First-principles data

| Crystal | Symmetry | Case | Functional | Defect formation energy [eV] |
|---|---|---|---|---|
| Ba₂Bi₂O₅ | P2₁/c, No. 14 | V_Bi⁰ center, Bi-rich | DFT-r2SCAN | 4.63 |
| CuRb₂S₄Ta | Fddd, No. 70 | V_S⁰ center, S-rich | DFT-r2SCAN | 3.76 |
| ilmenite-type ZnGeO3 | R-3 | neutral O vacancy, O-rich | DFT-HSE06 | 4.77 |
| CaHf₄N₅ | R-3m, No. 166 | V_N⁰ center, N-rich | DFT-r2SCAN | 3.20 |
| Ag₃Sb₂Sr | C2/m, No. 12 | V_Sr⁰ center, Sr-rich | DFT-r2SCAN | 3.19 |
| ilmenite-type ZnTiO3 | R-3 | neutral O vacancy, O-rich | DFT-HSE06 | 5.19 |
| columbite-type MgNb₂O₆ | - | V_O⁰ center, O-rich | DFT-HSE06 | 5.77 |
| CdCu₂S₃SeTi | Cm, No. 8 | V_Cu⁰ center, Cu-rich | DFT-r2SCAN | 0.94 |
| CdInPSe | R3m, No. 160 | V_Se⁰ center, Se-rich | r2SCAN+rVV10 | 2.84 |
| Ba₂S₃Zn | Pnma, No. 62 | V_S⁰ center, S-rich | DFT-r2SCAN | 3.63 |
| Mg2GaPN4 | Pmn21 | neutral N vacancy, N-rich | DFT-r2SCAN | 3.83 |
| 6H-perovskite Ba₃Ir₂O₉Zr | - | V_O⁰ center, O-rich | DFT-r2SCAN | 3.23 |
| Bi8Se7 | P-3m1 | neutral Se vacancy, Se-rich | r2SCAN+rVV10 | 1.99 |
| testibiopalladite (PdSbTe) | - | V_Sb⁰ center, Sb-rich | DFT-r2SCAN | 1.31 |
| C₃NTi₈ | P6₃mc, No. 186 | V_N⁰ center, N-rich | DFT-r2SCAN | 4.95 |
| Gd₅O₁₂Ru₂ | C2/m, No. 12 | V_O⁰ center, O-rich | DFT-r2SCAN | 3.68 |
| Fe₇Ga₆ | R-3m, No. 166 | V_Fe⁰ center, Fe-rich | DFT-r2SCAN | 0.90 |
| AsNaNiO₄ | R-3, No. 148 | V_O⁰ center, O-rich | DFT-PBEsol | 2.23 |
| ordered CdTe₀.₇₅Se₀.₂₅ | Pmm2, No. 25 | V_Cd⁰ center, Cd-rich | r2SCAN+rVV10 | 2.77 |
| double perovskite Ba₂MoO₆Zn | - | V_O⁰ center, O-rich | DFT-r2SCAN | 4.72 |
| ordered Ga₀.₅Al₀.₅P | P-4m2, No. 115 | V_Ga⁰ center, Ga-rich | DFT-r2SCAN | 4.90 |
| Heusler MnNi₂Sb | Fm-3m, No. 225 | V_Mn⁰ center, Mn-rich | DFT-r2SCAN | 0.54 |
| AgGaMgSe₃ | C222₁, No. 20 | V_Ag⁰ center, Ag-rich | r2SCAN+rVV10 | 0.96 |
| BiO₇Ti₈ | Cmmm, No. 65 | V_O⁰ center, O-rich | DFT-r2SCAN | 5.82 |